Task: estimate the HSE06-D3(BJ)//r2SCAN+rVV10 with a CCSD(T) cluster correction result for the etch step (*O)Si(OH)3 + H2O(g) → *OH + Si(OH)4(g) (H2O breaking the last Si-O back bond; once the site has reacted with 2 H2O) on amorphous SiO2 with 4.1 OH per nm² (at the Si that starts bonded to O at 1.61, O at 1.61, O at 1.63 and O at 1.65 Å, whose 1.63 Å bond breaks, 1.45 nm² cell) (remark: r2SCAN+rVV10 missed its lab check on barriers; one patch of a glass that a learned potential made; one site of one small amorphous model; the surface is metastable, as it has a lower form).
Answer: ΔE‡ relative to the adsorbed reactants 1.78 eV, energy of the transition state with respect to the infinitely separated reactants 1.13 eV and reverse barrier height measured from the adsorbed product state 1.51 eV

Task: estimate the HSE06-D3(BJ)//r2SCAN+rVV10 result for the reaction SiH2Cl2(g) → SiH2Cl* + Cl* (dissociative adsorption; the two halves go to facing atoms of two dimer rows) at whichever two nearby dimer atoms give the lowest path (bare Si and bare Si) on 2×1-reconstructed clean Si(001) surface at +3.0% biaxial in-plane strain (2.51 nm² simulation cell) (remark: r2SCAN+rVV10 missed its lab check on barriers; a bare dimer is flat rather than buckled in some state; a barrierless path may exist; its electronic state is in doubt; on this stretched face a flat dimer may be lower; the surface has already gained unpaired spins).
Answer: forward reaction barrier from the adsorbed state 0.04 eV and overall kinetic barrier (largest cumulative energy climb between any state and a later one) 0.04 eV